DFT results

h-BN (P6<sub>3</sub>/mmc), uniaxially strained by +1.6% along [1-100] by rev-vdW-DF2 => mean lateral strain ε<sub>lat</sub> -0.130 %
Sc<sub>3</sub>InN<sub>4</sub> (R-3m), uniaxially strained by -1.5% along [1-100] by PBE => mean lateral strain ε<sub>lat</sub> 0.326 %
CuP<sub>2</sub>BiSe<sub>6</sub> (P-31c), uniaxially strained by -0.75% along [11-20] by PBE+D3(BJ) => mean lateral strain ε<sub>lat</sub> 0.278 %
K2Ag2SeTe (P4mm), +1.6% uniaxial strain along [001] by PBEsol => mean lateral strain ε<sub>lat</sub> -0.482 %
La<sub>2</sub>FeAlO<sub>6</sub> (R-3), uniaxially strained by -4.5% along [0001] by PBEsol => mean lateral strain ε<sub>lat</sub> 1.395 %
Pt<sub>3</sub>Cd<sub>3</sub>Ga<sub>2</sub> (Pmm2), uniaxially strained by -0.8% along [001] by PBE => mean lateral strain ε<sub>lat</sub> 0.264 %
Co<sub>4</sub>GeSi<sub>3</sub> (R3), uniaxially strained by +1% along [1-100] by PBE => mean lateral strain ε<sub>lat</sub> -0.275 %
Hf4Ti3N7 (R-3m), +3% uniaxial strain along [0001] by r2SCAN => mean lateral strain ε<sub>lat</sub> -0.819 %
Zr<sub>4</sub>CN<sub>2</sub> (I4/mmm), uniaxially strained by +2% along [110] by PBEsol => mean lateral strain ε<sub>lat</sub> -0.623 %
CdMn2Te3 (P3m1), -1% uniaxial strain along [0001] by PBE => mean lateral strain ε<sub>lat</sub> 0.356 %
Rb<sub>3</sub>Cl<sub>2</sub>Br (P-6m2), uniaxially strained by -1.2% along [0001] by PBE => mean lateral strain ε<sub>lat</sub> 0.322 %
Si<sub>2</sub>CGe (R3m), uniaxially strained by +1.5% along [0001] by PBE => mean lateral strain ε<sub>lat</sub> -0.809 %
α-GaN, uniaxially strained by +1% along [1-100] by PBEsol => mean lateral strain ε<sub>lat</sub> -0.242 %
Ru<sub>4</sub>GeSi<sub>3</sub> (R3), uniaxially strained by -2.4% along [0001] by r2SCAN => mean lateral strain ε<sub>lat</sub> 0.581 %
CuPt-ordered InAlP<sub>2</sub>, uniaxially strained by +2.25% along [11-20] by PBE => mean lateral strain ε<sub>lat</sub> -0.581 %
InScGaAlO<sub>6</sub> (R3), uniaxially strained by -0.75% along [0001] by PBEsol => mean lateral strain ε<sub>lat</sub> 0.181 %
V<sub>4</sub>CN<sub>3</sub> (P3m1), uniaxially strained by -0.75% along [11-20] by r2SCAN => mean lateral strain ε<sub>lat</sub> 0.267 %
8H-SiC (P63mc), +1.6% uniaxial strain along [1-100] by PBE => mean lateral strain ε<sub>lat</sub> -0.218 %
Ni3Hg2Ga (P4/mmm), +1.5% uniaxial strain along [110] by PBE => mean lateral strain ε<sub>lat</sub> -0.557 %
InVO3 (R3c), -2.4% uniaxial strain along [0001] by PBEsol => mean lateral strain ε<sub>lat</sub> 0.683 %
Ca<sub>2</sub>Si<sub>3</sub>C (R32), uniaxially strained by +2.4% along [1-100] by PBE => mean lateral strain ε<sub>lat</sub> -0.747 %
LiLaZn<sub>4</sub>Ge<sub>4</sub> (P4mm), uniaxially strained by -1.5% along [110] by PBEsol => mean lateral strain ε<sub>lat</sub> 0.548 %
MgZnSe<sub>2</sub> (P3m1), uniaxially strained by +0.75% along [11-20] by PBE => mean lateral strain ε<sub>lat</sub> -0.240 %
KMgScN<sub>2</sub> (P-4m2), uniaxially strained by +0.8% along [001] by PBEsol => mean lateral strain ε<sub>lat</sub> -0.039 %